Simulation summary

[r2SCAN+rVV10] α-cristobalite SiO2(101) with 4.9 single silanols per nm², band of the torsion of OH bonded to Si (one mode per cell) at the reacting site before the step Hf-O-H* + SiMe3(NMe2) → Hf-O-SiMe3* + HNMe2 (earlier: HfCl4 binds at O-H and loses Cl as HCl, then H2O replaces the grafted group's Cl with OH, releasing HCl (three times)), 1.6 nm² cell: share of the assigned vibration in the band = 76 %